DFT results

According to r²SCAN, fcc-Cu(110) + 1 F adatom/cell (simulation cell covering 108 Å² of surface) has a mean Cu-F bond length between added atoms and substrate of 1.93 Å.

At the HSE06-D3(BJ) on r2SCAN+rVV10 geometries level, one H2O molecule on free-standing monolayer 1H-WSe2 with two Se vacancies, one in each face and as close as they can be (remark: r2SCAN+rVV10 missed its lab check on the few such cases measured; the molecule can also react with the sheet) shows a ΔE_ads in the physisorption well (negative when bound) of -0.283 eV.

At the RPBE//r2SCAN+rVV10 level, the reaction H* + H* → H2(g) (recombinative desorption) with one atom from each of two neighbouring top atoms that aren't dimerised (SiH-H and SiH-H) on H/Si(001)-(2×1) (surface cell area 2.36 nm²) (remark: not checked against measurements) shows a reaction energy with products at infinite separation of -0.09 eV, an E_rxn, adsorbed final state, no desorption of -0.06 eV and a desorption energy of the gas-phase product of -0.03 eV.

At the r2SCAN+rVV10 level, polar orthorhombic (space group No. 29) Hf0.5Zr0.5O2 co-substituted with Al (6.25% of cation sites) and Y (6.25% of cation sites) plus compensating O-site vacancies (3.12% of O sites) (σ = 0, Hf14Zr14Al2Y2O62 SQS (one configuration), monodomain, direction 1 = longest axis, direction 3 = +P defined from the fluorite structure) (remark: not checked against measurements) shows an effective piezoelectric coefficient d33,f of a clamped film along c of -5.42 pm/V.

At the ωB97X-D3(BJ) level, gaseous SiMe3(iPr)⁺ (doublet, cation of: isopropyltrimethylsilane) shows a smallest silicon–carbon internuclear separation (central atom to ligand) of 1.842 Å, a maximum Si–C distance (central atom to ligand) of 2.226 Å, a minimum bond angle θ(C–Si–C) of 101 ° and a widest angle at silicon between two Si–C bonds of 116 °.

At the transition-state theory with Eckart tunneling on ωB97M-V//ωB97X-D3(BJ) level, the gas-phase insertion Ta(CH3)3Cl2 + SiH2 → Ta(SiH2CH3)(CH3)2Cl2 (remark: this method missed its lab check on rates; a lower saddle may exist; may be far slower at low pressure) shows a decadic logarithm of the fraction of reactive collisions in the infinite-pressure limit at 100 °C of -6.4, a decadic logarithm of the fraction of reactive collisions in the infinite-pressure limit at 200 °C of -5.9, a decadic logarithm of the fraction of reactive collisions in the infinite-pressure limit at 300 °C of -5.5 and a decadic logarithm of the fraction of reactive collisions in the infinite-pressure limit at 400 °C of -5.2.

According to ωB97M-V//ωB97X-D3(BJ), the process CoH2F(g) + e⁻ → CoH2⁺(g, rearranged) + F(g) + 2e⁻ (remark: not checked against measurements; unsure, as CCSD(T) disagrees; a ground state's spin is unsure; a species has a lower, rearranged form) has a thermodynamic energy threshold E_thr at 0 K of 10.58 eV.

At the r²SCAN level, C on O's site next to interstitial H in monoclinic HfO2 [P21/c] (on the O site with 3 Hf neighbours at a mean 2.08 Å, net spin 0 μB at charge +3 and 1 μB at charge +2, in a metastable form at charge +2) (remark: it has rearranged away from the named sites; one charge is never the lowest (negative U); the host also self-traps holes; such values missed their lab check) shows an emission linewidth at 0 K for hole capture by the +2 charge state of 0.51 eV.

According to r2SCAN+rVV10, the ligand transfer F* + Hhfac → hfac* + HF, which hands hfac to a top Ga atom (originally bonded to 3 F and 2 O) on fluorinated β-Ga2O3(010), with 11.6 F per nm² (1.37 nm² cell) (remark: the surface is metastable, as it has a lower form) has a product-state length of the new O-Ga bond of 1.92 Å.

According to RPA@PBEsol//r2SCAN+rVV10, H2O adsorbed on TiN(111) terminated by a complete O layer on the sites of the next N layer (molecular adsorption, coverage 1.08 nm⁻²) (remark: not checked against measurements; an idealized termination) has an adsorbate binding energy E_b (more negative = stronger binding) of -0.13 eV.

According to r²SCAN, Cu substituting for Ru at the Σ5 (310)[001] symmetric tilt grain boundary in CsCl-type RuAl (substituting for Ru 2.5 Å from the boundary plane, one solute atom per 0.84 nm²) (remark: not checked against measurements) has a segregation energy relative to a substitutional site in bulk RuAl (negative = favorable segregation) of 0.35 eV.

At the LAK + Landauer transport level, the bcc Mo Σ9 (114)[1-10] symmetrical tilt grain boundary containing Cu (substitutional solute on the Mo site, 2.37 atoms nm⁻²) (remark: the same calculation in r2SCAN missed its lab check on pure metals' clean boundaries; may not be converged) shows a Δγ_GB (specific resistance change from the clean GB) of -0.091 fΩ m², a Sharvin-corrected specific resistance of 0.868 fΩ m², an average electron reflection coefficient of 50.7 % and a specific Landauer conductance (per unit area) of 0.5840 ×10¹⁵ S/m².